Q: What does harmonic transition-state theory on rev-vdW-DF2 give for the reaction IrO(EtCp)* → Ir(EtCp)* + O* on Ir(100) (remark: this method missed its lab check on barriers)?
A: The log10 kb (s⁻¹ per site, unit coverages) at 300 °C is 3.8.

Task: estimate the optB88-vdW//rev-vdW-DF2 result for ring adsorbate cyclo[CH2CH2CH2CH2CHCH] on MoSi2(110), tetragonal, Mo/Si-terminated (remark: the same calculation in rev-vdW-DF2 missed its lab check).
Answer: adsorption energy E_ads (negative = bound) -1.29 eV and formation energy with CH4(g) and H2(g) as reference states 3.92 eV

Task: estimate the LAK on r2SCAN geometries result for an O atom (bonded to 1 In, 1 Ga and 1 Zn; 3.00 Å from the defect) at interstitial H (charge -1; as H on metal; nearest metals Ga at 1.6 Å, Zn at 1.8 Å, Ga at 2.9 Å, Ga at 3.2 Å and In at 3.4 Å) in amorphous InGaZnO_x (In/Ga/Zn molar ratio 3/2/1) (remark: such values missed their lab check; a learned potential made the glass; usually not the lowest form at this charge).
Answer: oxygen-17 quadrupolar coupling C_Q 5.10 MHz

Task: estimate the r2SCAN ΔSCF on r2SCAN+rVV10 geometries result for a surface Zn atom (bonded to O and 2 F, and to O of the adsorbate; 0.9 Å below the adsorbate-free surface's top heavy atom) beside intact adsorbed EtOH on fluorinated ZnO(10-10) (wurtzite) with F at 11.9 per nm² (coverage 0.75 per nm²) (remark: its lab check passed, but had no case like this; the surface is metastable, as it has a lower form).
Answer: XPS chemical shift of Zn 2p3/2 from the substrate component -0.05 eV, Zn 2p3/2 core-level shift excluding final-state screening, relative to the same line of the substrate -0.76 eV and core-hole screening contribution to the Zn 2p3/2 BE shift relative to the substrate signal 0.71 eV

Task: estimate the rev-vdW-DF2 result for subsurface carbon occupying an interstitial position in Mo(111) (1.9 C atoms/nm², most stable site up to 2.15 Å deep) (remark: this method missed its lab check on pure metals).
Answer: C absorption energy relative to CH4(g) − 2 H2(g) (negative if exothermic) 1.96 eV and energy referenced to carbon adsorbed on the surface 0.80 eV

Q: What does ωB97M-V/SMD//B3LYP-D4 give for the H3PO4-assisted Si-Ge hydrolysis step in aqueous etching of SiGe (modeled by the SiH2(OH)-GeH3 cluster) (3 further explicit waters, etchant at 1 mol/L, direct path with no adduct) (remark: this method missed its lab check; in ωB97M-V/SMD it lies below a neighboring minimum, so is no barrier from that side)?
A: The ΔG(separated reactants → TS2) at 25 °C (H transfer) is 66.7 kJ/mol.

Task: estimate the LAK on r2SCAN geometries result for an O atom (bonded to 4 In; 2.85 Å from the defect) at an O vacancy with one H 3.4 Å away (charge -1; as H on metal; the missing O was bonded to 3 In and 1 Zn; the metals nearest to the vacant site are In at 1.7 Å, In at 2.0 Å, In at 2.4 Å, In at 2.5 Å and Zn at 3.7 Å) in non-crystalline In-Zn oxide of metal composition In:Zn = 5:1 (remark: such values missed their lab check; a learned potential made the glass; the structure isn't a minimum in HSE06; it may ionize in a larger cell; metals trap two of the electrons, and in HSE06 such forms are almost never as stable as charge +1).
Answer: oxygen-17 quadrupolar coupling C_Q -3.92 MHz

Task: estimate the LC-ωPBE-D3(BJ)/SMD//B3LYP-D4 result for the aqueous cleavage of the Zr-O bond of Zr(OH)3-OZr(OH)3 (a cluster model of ZrO2) by HF2⁻ (no further explicit waters, etchant at 1 mol/L, a path on which the metal first binds the new group) (remark: this method missed its lab check; includes the metal's uptake of water; the metal may hold too few waters; with so few waters the separated reactants lie too high, so the etchant seems too reactive; forms with a further bridge, which can be much lower, were left out).
Answer: ΔGRC relative to isolated reactants (T = 25 °C) 7.6 kJ/mol, free energy of TS1 (Zr–F formation with H transfer) relative to the isolated reactants at 25 °C 11.9 kJ/mol, relative free energy ΔG of IM1 at 25 °C (bond still intact, new ligand other than water at the metal centre, separated reactants taken as zero) -44.2 kJ/mol, relative free energy of TS2 at 25 °C (Zr-F bond formation, separated reactants taken as zero) -29.1 kJ/mol, ΔG(IM2) relative to isolated reactants (bond unbroken, new metal-bound group other than H₂O, T = 25 °C) -102.3 kJ/mol and Gibbs free energy of TS3 (H transfer) relative to the separated reactants at 25 °C -36.1 kJ/mol

Task: estimate the DD-PBE0 on HSE06 geometries result for a Mn dopant on a Ga site neighboring Be in an interstitial position in wurtzite GaN (charge +2, spin 2, about Cs symmetry, nucleus: N with 1 Mn at 1.93 Å and 3 Ga at 1.97 to 1.98 Å, 1.93 Å from the atom with the most spin).
Answer: a_iso(¹⁴N) -3.05 MHz, ¹⁴N anisotropic hyperfine constant b (A∥ = a + 2b) -1.65 MHz, CQ(¹⁴N) 1.07 MHz and spin density integrated over the atom's Voronoi cell -0.071 electrons

Q: What does r²SCAN give for an O atom (bonded to 1 In and 3 Zn; 1.57 Å from the defect) at an O vacancy (charge +2; the missing O was bonded to 2 In and 2 Zn; nearest metals Zn at 1.7 Å, In at 2.2 Å, In at 2.3 Å, Zn at 2.9 Å and Zn at 3.2 Å) in non-crystalline In-Zn oxide of metal composition In:Zn = 1:2 (remark: such values missed their lab check; a learned potential made the glass)?
A: The oxygen-17 quadrupolar coupling C_Q is 1.77 MHz and the EFG asymmetry parameter η is 0.18.

Q: What does r2SCAN+rVV10 give for the reaction Ti-O + HF → Ti-F + H-O of one molecule with one Ti-O bond in amorphous SrTiO3 (at one 1.8 Å bond picked as typical, with the attacked Ti bonded to 4 O, and the leaving O to 1 Ti and 3 Sr at angles of 109°, 114° and 124° to the bond) (remark: a learned potential made the glass; the molecule falls apart with no barrier; the attacked bond doesn't fully break)?
A: The calculated supercell band gap at Γ in the product state is 3.31 eV.

Q: What does r2SCAN on r2SCAN+rVV10 geometries give for intact adsorbed AlEt3 on fluorinated monoclinic HfO2(-111), with 18.3 F per nm² (coverage 0.76 per nm²) (remark: the surface is metastable, as it has a lower form; partly dissociated, with a bond stretched by over 18%; a bond of the surface opens)?
A: The ΔE_vac relative to the adsorbate-free surface is -0.72 eV.

Task: estimate the harmonic transition-state theory on RPBE//rev-vdW-DF2 result for CH3CH2OH* → CH2CH2OH* + H* on Ru(0001) precovered with 2.0 CH2CHCHCH2/nm² (1.02 nm² cell) (remark: the reactant is unbound in this method, so this means little).
Answer: log10 of the forward rate constant in s⁻¹ at 200 °C 1.8, log10 of the forward rate constant in s⁻¹ at 300 °C 3.6 and log10 of the forward rate constant in s⁻¹ at 400 °C 4.8

Task: estimate the r2SCAN on HSE06 geometries result for a Mg dopant on an Al site neighboring a Zn dopant on an Al site in alpha-Al2O3 (space group R-3c) (charge -1, spin 1/2, about C1 symmetry, nucleus: O with 3 Al at 1.82 to 1.96 Å and 1 Mg at 2.09 Å, 2.73 Å from the atom with the most spin) (remark: HSE06, which gave the structure, may spread the hole too far; the sign means little, as η is near 1).
Answer: nuclear quadrupole coupling constant of ¹⁷O -1.60 MHz

Task: estimate the LAK on r2SCAN geometries result for an O atom (bonded to 2 Ga; to 3 Ga without the defect; 1.52 Å from the defect) at interstitial H (charge +1; as a hydroxyl; nearest metals Ga at 2.3 Å, Ga at 2.3 Å, Ga at 2.5 Å, Ga at 2.5 Å and Ga at 3.1 Å) in amorphous Ga2O3 (remark: such values missed their lab check; a learned potential made the glass).
Answer: oxygen-17 quadrupolar coupling C_Q -5.14 MHz

Task: estimate the HSE result for Ba-doped polar orthorhombic Hf0.25Zr0.75O2 (Pca2₁) with Ba on 3.12% of cation sites and charge-compensating vacancies on 1.56% of O sites (stress-free, one quasi-random Zr24Hf7BaO63 cell, single domain, axis 1 the long one and 3 along the polarization as counted from fluorite) (remark: not checked against measurements).
Answer: piezoelectric coefficient e33 -1.34 C m⁻², piezoelectric coefficient e31 -1.99 C m⁻², piezoelectric coefficient e32 -1.84 C m⁻², piezoelectric coefficient e15 -0.36 C m⁻² and piezoelectric coefficient e24 0.52 C m⁻²